Computed values

Substitutional Au on the Si site (Au_Si) in Ir2Si [Pnma] (sublattice concentration 1/8) was studied in PBEsol, where its near-Fermi-level density of states (DOS, window half-width ≈ 0.4 eV) equals 0.553 states/eV per atom.
Within rVV10+SOC, substitutional Al on the Si site (Al_Si) in U4Re7Si6 [Im-3m] (sublattice concentration 1/12) is found to have a near-Fermi-level density of states (DOS, window half-width ≈ 0.4 eV) of 0.928 states/eV per atom.
Within PBEsol, neutral interstitial H (H_i) in Ba5Mg4In4 [P-1] (26 atoms/cell) is found to have a near-Fermi-level density of states (DOS, window half-width ≈ 0.4 eV) of 0.781 states/eV per atom.
Within HSEsol, a neutral Bi vacancy in Ca2SnBi4 [I4/mmm] (28-atom cell) is found to have a near-Fermi-level density of states (DOS, window half-width ≈ 0.4 eV) of 0.410 states/eV per atom.